Calculated properties

At the HISS level, V_O with added N near the a-SiO2/a-InGaZnO4 interface (model 2) (at a depth of 1.7 Å in amorphous SiO2 from interface 1) (remark: one site in one model; the same calculation in HSE06 missed its lab check) shows a (+2/+1) charge transition level above the VBM of amorphous InGaZnO4 of 1.39 eV, a (+1/0) charge transition level above the VBM of amorphous InGaZnO4 of 1.72 eV and a (0/-1) charge transition level above the VBM of amorphous InGaZnO4 of 3.16 eV.
At the HSE level, an O vacancy near the interface of amorphous Al2O3 on amorphous InGaZnO4 (2.5 Å into the amorphous InGaZnO4 from interface 2) (remark: one site in one model; the glass itself may hold the carrier; a nearby site is lower; a lower state of another sort isn't counted; a lower structure may be missing; this method missed its lab check) shows a (+2/0) charge transition level above the VBM of amorphous InGaZnO4 of 2.23 eV.